According to RPBE ΔSCF on r2SCAN+rVV10 geometries, a C atom (in C8H13Pt; bonded to H and 2 C, and to Ir of the surface; one of 2 alike) of the adsorbed product of the step Pt(MeCp)Me3 → Pt(MeCp)Me2* + Me* on uncovered (111) face of iridium (coverage 0.98 × 10¹⁴ cm⁻²) (remark: not checked against measurements; the product may have lower forms) has a core-level C 1s binding-energy shift (relative to C bonded to H, 2 C and Pt in gaseous Pt(MeCp)Me3, 1.43, 1.43 and 2.33 Å from its heavy neighbours, after adding the adsorbate-free surface's work function) of -0.85 eV. At the rev-vdW-DF2 level, the cobalt (0001) surface with adsorbed Al(CH3) (in-plane cell area 0.85 nm²) shows a work function Φ at 5.9 nm⁻² of 4.40 eV, an adsorbate Bader charge, averaged over the adlayer, at 5.9 adsorbates/nm² of 1.02 e, a work function Φ at 7.1 nm⁻² of 4.42 eV, an adsorbate Bader charge, averaged over the adlayer, at 7.1 adsorbates/nm² of 1.04 e, a work function Φ at 8.2 nm⁻² of 4.42 eV and an adsorbate Bader charge, averaged over the adlayer, at 8.2 adsorbates/nm² of 1.04 e. According to B2GP-PLYP-D3(BJ)//ωB97X-D3(BJ), the splitting of a free VO2F molecule into neutral VO2 and F fragments (remark: not checked against measurements) has a bond cleavage energy at 0 K of 6.11 eV. According to r2SCAN+rVV10, tetragonal ZrO2 (P42/nmc) (-2% biaxial strain relative to the polar phase's (001) plane, lowest-energy orientation for this phase) (remark: this method missed its lab check) has a relative energy (polar Pca2_1 film = 0) of 18.0 meV per formula unit. At the r2SCAN level, a stack of monoclinic ZrO2(010) between TiN(001) electrodes (interface no. 1) (remark: one small model of the interface; the same calculation in HSE06 failed its lab check) shows a SBH for electrons at the metal/oxide contact of 0.38 eV. At the harmonic transition-state theory on optB88-vdW//rev-vdW-DF2 level, the CoH(PF3)4* + H* → Co(PF3)4* + H2* step on the (100) surface of CoSi with mixed Co/Si termination (remark: the same calculation in rev-vdW-DF2 missed its lab check on barriers) shows a base-10 logarithm of the per-site forward rate constant in s⁻¹ at 200 °C and unit coverages of 10.0, a base-10 logarithm of the per-site forward rate constant in s⁻¹ at 300 °C and unit coverages of 10.6, a base-10 logarithm of the per-site forward rate constant in s⁻¹ at 400 °C and unit coverages of 11.1 and a log10 of the backward rate constant in site⁻¹ s⁻¹ at 300 °C and unit coverages of 8.5. At the PBE0-D3(BJ)/SMD//B3LYP-D4 level, the rupture of the Si–N linkage of Si(NH2)2F–NHSiH3 (a molecular model of silicon nitride) on reaction with the F⁻ ion in water (1 further explicit water, etchant at 1 mol/L, associative path) (remark: this method missed its lab check; with so few waters the separated reactants lie too high, so the etchant seems too reactive; ωB97M-V's Si-N barriers are far below those from measured etch rates) shows a ΔG‡(25 °C, largest rise from reactants or any earlier minimum) of 86.3 kJ/mol and a decadic logarithm of the Eyring–Polanyi rate per bond in s⁻¹ at 25 °C with etchant at 1 mol dm⁻³ of -2.3. At the r2SCAN level, an O atom (bonded to 1 Ga and 2 Zn; 3.70 Å from the defect) at an O vacancy holding one H (charge +1; as H on metal; the missing O was bonded to 2 Ga and 1 Zn; nearest metals Ga at 1.7 Å, Zn at 1.9 Å, Ga at 2.1 Å, Ga at 2.9 Å and In at 3.5 Å) in a-In–Ga–Zn–O with cation ratio In:Ga:Zn = 1:3:2 (remark: not checked against measurements; a learned potential made the glass; without the cell's charged background, about 0.2 eV higher per unit of positive charge; with the core hole its sign may differ) shows an initial-state O 1s core-level shift (CLS) from the mean O binding energy in the defect-free film of -0.33 eV and a ΔE_B(O 1s, initial state) with respect to the same site in the defect-free cell of 0.09 eV. According to transition-state theory on optB88-vdW//r2SCAN+rVV10, the reaction [C4H9O3P]H* + MoOCl4 → [C4H9O3P]MoOCl3* + HCl at a full inhibitor layer of butylphosphonic acid (bound by BuPO3H2 + OH* → PC4H10O3* + H2O; 3.4 per nm²), less one molecule per cell, on amorphous SiO2 with 4.1 OH/nm² (1.45 nm² supercell, gas pressure 10 Pa) (remark: not checked against measurements; from a constrained structure, not a true saddle; one patch of a glass that a learned potential made; the products lie above the transition state; the slab has a lower form; with estimated vibrations) has an activation energy for reaction out of the adsorbed state from the Arrhenius equation at 400 °C of 1.34 eV, a log10(k/s⁻¹) from the adsorbed state at 400 °C of 3.2 and a log10 of the probability of reaction per gas-surface collision at 400 °C of -5.1. At the rev-vdW-DF2 level, acetylacetone (enol) adsorbed on bare β-Mo2N(001) (undissociated, 0.69 molecules/nm²) (remark: the surface is metastable, as it has a lower form) shows a shortest adsorbate–surface O–Mo distance of 2.08 angstrom. At the LC-ωPBE-D3(BJ)/SMD//B3LYP-D4 level, Si–Si bond rupture on H₂O attack in aqueous medium (silicon represented by the cluster SiH(SiH3)(OH)–SiH3) (extra explicit H2O: 3, medium: pure water, mechanism: associative) (remark: this method missed its lab check) shows a ΔG‡(25 °C, largest rise from reactants or any earlier minimum) of 114.8 kJ/mol and a per-bond log10 TST rate (rate in s⁻¹) in water alone at T = 25 °C of -7.3. According to optB88-vdW//rev-vdW-DF2, the reaction MoCl5* + H* → MoCl4* + HCl* on Si-terminated Mo5Si3(110) (remark: the same calculation in rev-vdW-DF2 missed its lab check; only an estimate, as no saddle converged; further bonds break past the saddle) has an E_a relative to separately adsorbed reactants of 2.26 eV. At the r2SCAN ΔSCF on r2SCAN+rVV10 geometries level, an F atom (bonded to 2 Hf of the surface) of reacted F2 (split into 2 × F (on Hf)) on bare m-HfO2(-111) surface (coverage 0.76 × 10¹⁴ cm⁻²) (remark: not checked against measurements; other products may be lower) shows a F 1s core-level shift (CLS) from F bonded to F in the free F2 molecule of -6.87 eV, a ΔBE_initial(F 1s) vs F bonded to F in gas-phase F2 of -3.78 eV and a final-state relaxation contribution to the F 1s chemical shift referenced to F bonded to F in the free F2 molecule of -3.09 eV. According to HSE06, wurtzite-type AlN with iron substituted on 4.17% of the cation sites (σ = 0, single SQS configuration, Al46Fe2N48) has an open-circuit longitudinal sound velocity along the c axis of 10.93 km/s. According to r2SCAN+rVV10 on r2SCAN geometries, a single Ru interstitial in a-C:H with 36% H content (energetically preferred site of each cell, arithmetic mean over cells) (remark: not checked against measurements; the glass is a bond-switching model) has a donor level (+1/0) above E_v of 0.61 eV and an acceptor level (0/−1) above E_v of 1.97 eV. According to ωB97M-V//ωB97X-D3(BJ), the gas-phase dissociation VMe2⁻ → VMe⁻ + CH3 (remark: not checked against measurements) has a reaction energy for dissociation at 0 K of 2.37 eV. At the transition-state theory on CCSD(T)//PBE0-D3(BJ) level, the gas-phase reaction BiF3 + NH3 → BiF2(NH2) + HF (remark: not checked against measurements; the saddle lies below the separated products; the barrier from the reactants' complex may be much higher) shows a log10 of the effective first-order rate constant in s⁻¹ for 100 Pa of coreactant at 200 °C of 1.8, a log10 of the effective first-order rate constant in s⁻¹ for 100 Pa of coreactant at 300 °C of 2.0 and a log10 of the effective first-order rate constant in s⁻¹ for 100 Pa of coreactant at 400 °C of 2.2. According to r2SCAN, an O vacancy near the interface of HfO2/SiO2 on the (001) surface of Si (0.3 Å into the Si from interface 1, the upper (001) face of Si against SiO2, total charge 0, reaction: Si-Si + H2 → Si-H + H-Si) (remark: one path at one site in one model; not checked against measurements) has an energy of the reaction-path starting point relative to the neutral site and H2 at infinite separation of -0.26 eV, an apparent activation energy relative to the separated neutral site and gas-phase H2 of 2.10 eV and an energy change from the isolated neutral site and gaseous H2 to the final state of 0.63 eV. According to B2GP-PLYP-D3(BJ)//ωB97X-D3(BJ), InCl(NH3)(g) dissociating to InCl(g) and NH3(g) (remark: not checked against measurements) has a bond cleavage energy at 0 K of 0.44 eV. At the a collision-limit estimate on r2SCAN-D4//PBE0-D3(BJ) level, the gas-phase reaction Co(acnac)2 → Co(acnac) + acnac (acnac: 4-methylamino-3-penten-2-onato) (remark: not checked against measurements; a ground state's spin is unsure) shows a log10 of the upper-bound first-order rate constant (s⁻¹) in the high-pressure limit at 200 °C of -25.6, a log10 of the upper-bound first-order rate constant (s⁻¹) in the high-pressure limit at 300 °C of -17.5 and a log10 of the upper-bound first-order rate constant (s⁻¹) in the high-pressure limit at 400 °C of -11.8. At the r2SCAN+rVV10 level, the 180° domain wall on (100) in polar orthorhombic (Pca21) Hf0.5Zr0.5O2 (with the tetragonal pattern kept and the polar layers in register, cations ordered in planes that alternate along a) (remark: not checked against measurements) shows a domain wall energy of 247.3 mJ/m², an energy barrier for collective wall migration by one step (O remains in its cation tetrahedron) of 102.8 mJ/m², a polarisation change across the wall, with oxygen remaining in its cation tetrahedron of 108.0 μC/cm2 and an expansion perpendicular to the domain wall of 2 pm. According to PBEsol + Boltzmann transport with a constant mean free path, hexagonal Au1 Li1 Sn1 (space group P6_3/mmc) (r²SCAN geometry) (remark: the same calculation in r2SCAN missed its lab check) has an ordinary R_H (B ∥ a, B → 0, 295 K) of 1.04 ×10⁻¹⁰ m³/C, a normal Hall coefficient at 295 K in a weak magnetic field parallel to c (negative for n-type conduction) of 3.11 ×10⁻¹⁰ m³/C and a low-field ordinary Hall constant at 295 K, averaged over field directions (positive if hole-like) of 1.73 ×10⁻¹⁰ m³/C. At the LAK on r2SCAN geometries level, an H atom (neighbours Zn at 1.77 Å (which has 3 O), In at 1.87 Å (5 O); nearest O at 2.55 and 2.69 Å) at an O vacancy holding one H (charge +1; as H on metal; the missing O was bonded to 3 In and 1 Zn; nearest metals Zn at 2.0 Å, In at 2.1 Å, In at 2.2 Å, In at 2.7 Å and Zn at 2.8 Å) in a-In-Zn-O (cation ratio In:Zn = 1:3) (remark: such values missed their lab check, which had only other elements; a learned potential made the glass) shows a ²H quadrupole coupling C_Q (eQV_zz/h) of 0.047 MHz and an asymmetry η_Q of the quadrupole coupling tensor of 0.63. According to LAK on r2SCAN geometries, an O atom (bonded to 2 Ga and 1 Zn; 3.88 Å from the defect) at interstitial H (charge +1; as a hydroxyl; nearest metals Zn at 2.6 Å, In at 2.6 Å, In at 2.7 Å, Zn at 2.9 Å and Zn at 3.1 Å) in low-density a-InGaZnO4 (ρ = 5.24 g/cm³) (remark: such values missed their lab check; a learned potential made the glass) has an oxygen-17 quadrupolar coupling C_Q of 4.22 MHz.